{"formula": "ordered Hf₀.₅Zr₀.₅O₂", "sg": "Pc, no. 7", "case": "silicon at the hafnium position, net spin 1 μB at charge +1 and 0 μB at charge 0", "xc": "DD-r2SCAN", "remark": "it has rearranged away from the named sites", "configuration coordinate displacement ΔQ for the +1/0 transition [amu^½ Å]": 3.54, "largest atom displacement on changing charge state, +1/0 [Å]": 0.34}
{"formula": "aluminum nitride", "case": "hafnium–scandium complex (Hf(Al)–Sc(Al)), charge -1, spin 1, about Cs symmetry, nucleus: Sc with 4 N at 2.09 to 2.15 Å, part of the defect, 2.79 Å from the atom with the most spin", "xc": "hybrid DFT (HSE06)", "net unpaired spin inside the atomic Voronoi polyhedron [electrons]": 0.554, "atomic s spin population ρ_s (PAW sphere) [electrons]": 0.010, "PAW-sphere p spin population of the atom [electrons]": 0.043, "d-projected spin magnetization within the atom's PAW sphere [electrons]": 0.402}
{"formula": "oxygen dangling bond (two aluminum neighbors) with added hydrogen close to the interface of amorphous Al₂O₃ on single-layer MoS₂", "case": "1.3 Å into the amorphous Al2O3 from interface 1", "xc": "HSE06+D3(BJ)", "remark": "one site in one model; the defect moves or rebonds away from this site; a lower structure may be missing; not checked against measurements", "binding energy (positive if bound) relative to interstitial H 6.5 Å into the amorphous Al2O3 (Fermi level at mid-gap of monolayer MoS2) [eV]": 1.25, "binding energy (positive if bound) relative to interstitial H 6.5 Å into the amorphous Al2O3 (Fermi level at the CBM of monolayer MoS2) [eV]": 1.25}
{"formula": "platinum dialuminide", "sg": "Fm3̄m, no. 225", "case": "gold at the aluminum position", "xc": "RPBE on r2SCAN geometries", "remark": "not checked against measurements", "heat of solution of gold (references: bulk Au and bulk Al) [eV]": 1.22}